[r2SCAN+U] mcbirneyite (copper(II) orthovanadate): volumetric swelling on lithium uptake = 10.3 %, mean lithium intercalation potential = 2.97 V, energy above competing phases after full Li insertion = 34 meV atom⁻¹, inserted Li per f.u. = 2, average binding energy per Li atom in the voids = 2.97 eV
[r2SCAN+U] CeNi(BO3)2 (space group R-3, rhombohedral): volumetric swelling on lithium uptake = 11.8 %, mean lithium intercalation potential = 2.30 V, energy above competing phases after full Li insertion = 74 meV atom⁻¹, inserted Li per f.u. = 1, average binding energy per Li atom in the voids = 2.30 eV